{"compound": "H-terminated Si(001)-(2×1) except at the reaction site", "system": "reaction SiH3Cl(g) → SiH3* + Cl* (dissociative adsorption) at neighbouring atoms of two dimers in one row (bare Ge and bare Ge), surface supercell of 2.36 nm²", "method": "transition-state theory on r²SCAN+rVV10", "remark": "this method missed its lab check on barriers", "common logarithm of the rate constant in s⁻¹ for the adsorbed reactant to cross the barrier at 800 °C": 11.3, "common logarithm of the rate constant in s⁻¹ for the adsorbed reactant to cross the barrier at 1000 °C": 11.4}
{"compound": "H-passivated Si(001)-(2×1) with nonrebonded SB step edges", "system": "reaction SnCl4(g) + H* → SnCl3* + HCl(g) (exchange with a surface group; the two bonds swap partners) at a surface Si atom at a step's edge, surface supercell of 4.73 nm²", "method": "transition-state theory on r²SCAN+rVV10", "remark": "not checked against measurements", "common logarithm of the rate constant in s⁻¹ for the adsorbed reactant to cross the barrier at 800 °C": 5.9, "common logarithm of the rate constant in s⁻¹ for the adsorbed reactant to cross the barrier at 1000 °C": 7.1}
{"compound": "α-cristobalite SiO2(101) with 4.9 single silanols per nm²", "system": "etch step (*CH2)(*O)2SiF + HF(g) + HF(g) → (*CH2)(*O)SiF2 + *OH + HF(g) (HF breaking the Si-O back bond, with a second HF as the proton's relay; CH2 in place of one of the site's O neighbours), 1.63 nm² cell", "method": "transition-state theory on HSE06-D3(BJ)//r²SCAN+rVV10 with a CCSD(T) cluster correction", "remark": "r2SCAN+rVV10 missed its lab check on barriers; a higher saddle may lie on the way", "log10 of the rate constant in s⁻¹ for passage from the adsorbed state through the TS at 25 °C": -21.0, "log10 of the rate constant in s⁻¹ for passage from the adsorbed state through the TS at 250 °C": -6.9, "log10 of the rate constant in s⁻¹ for passage from the adsorbed state through the TS at 600 °C": 0.5}